1. reaction CoCp(CO)2* → Co(CO)2* + (Cp)* on Si-terminated CoSi2(111) precovered with 2.0 (Cp) per nm², supercell area of 1.49 nm²: rev-vdW-DF2 (remark: this method missed its lab check on clean surfaces' barriers; the layer rearranges into a higher form than its reference, and a lower one may exist; the search may have missed a lower arrangement of the layer; DFT didn't follow the whole path; the clean surface's value is doubtful) coverage-induced shift of the transition-state energy from its clean-surface value, both relative to the gas phase 0.73 eV
2. wurtzite beryllium monoxide, V_O-F_O pair, charge -1, atom: F with 3 Be at 1.62 to 1.75 Å, part of the defect: r2SCAN ΔSCF (remark: such values missed their lab check, which had only other elements) F 1s binding energy minus that of fluorine substituting for oxygen in charge state +1 -2.08 eV, initial-state component of the F 1s XPS chemical shift, referenced to fluorine substituting for oxygen in the +1 charge state -2.00 eV, final-state component of the F 1s CLS (vs. F_O with q = +1) -0.08 eV
3. otherwise H-covered Si(001)-2×1 with rebonded SB steps, reaction SiH2CH3* + H* → SiH2* + CH4(g) (elimination from an adsorbed fragment; the group's CH3 leaves with the other site's H) at two neighbouring rebonded atoms at a step's foot (Si-SiH2CH3 and Si-H), 4.73 nm² cell: r2SCAN+rVV10 (remark: not checked against measurements; other bonds change too; the path's product lies well above the lowest) reverse activation barrier measured from the adsorbed final state 1.82 eV
4. am-In2O3, In atom (bonded to 5 O; 2.45 Å from the defect) at an O vacancy (charge 0; the missing O was bonded to 4 In; nearest metals In at 1.9 Å, In at 2.0 Å, In at 2.4 Å, In at 2.5 Å and In at 3.6 Å): LAK on r2SCAN geometries (remark: such values missed their lab check, which had only other elements; a learned potential made the glass; it may ionize in a larger cell) C_Q (e²qQ/h) of ¹¹⁵In 179 MHz